Computed values

PdTeO3 in P21/m, two-dimensional crystal, 1 layer | rVV10 | electron affinity χ 3.82 eV
Cd3S2Te in Imm2, (100) facet, 8.5 Å film | r²SCAN+SOC | electron affinity χ 3.96 eV
ZnBi2F12, neutral Bi vacancy defect in a sheet, 30-atom cell | BEEF-vdW (remark: doubtful) | electron affinity χ 9.93 eV
Ga3AlBAs5 in Cm, (010) surface, 5.8 Å film | HSE06 | electron affinity χ 4.83 eV
BaAuSbTe3 in P21/m, (010) facet, 8.9 Å film | r2SCAN | electron affinity χ 3.57 eV
Ba2GeBi2 in C2/m, (010) facet, 9.2 Å film | sX-LDA (remark: doubtful) | electron affinity χ 3.38 eV
Cu2ZnBr4 in I-42m, (101) facet, 5.0 Å film | r2SCAN | electron affinity χ 3.14 eV
HgZnS2, (100)-oriented film, about 10 Å thick (on the ordered crystal's own axes) | r2SCAN | electron affinity χ 4.39 eV
Ba2SbSnP in P21/m, (100) surface, 7.4 Å film | r2SCAN | electron affinity χ 2.39 eV
SrAu2SnS4 in I222, (010) facet, 7.6 Å film | r2SCAN | electron affinity χ 4.02 eV
NaAcPb2S4 in I4/mmm, (100) facet, 5.9 Å film | HSE06 | electron affinity χ 2.09 eV
RaAgPoF in P4/nmm, (100) facet, 7.0 Å film | N12 | electron affinity χ 2.23 eV
Sc2Zn2O5 in P-3m1, (10-10) facet, 5.5 Å film | optPBE-vdW | electron affinity χ 4.78 eV
InGaAsSb in P2221, (110) surface, 13.0 Å film | PBEsol+D3(BJ) | electron affinity χ 4.01 eV
MgPb2SSe2 in P3m1, (11-20) facet, 8.2 Å film | SCAN+rVV10 | electron affinity χ 3.33 eV
dirhodium trioxide(II), (100) facet, 14.5 Å film | r2SCAN | electron affinity χ 4.07 eV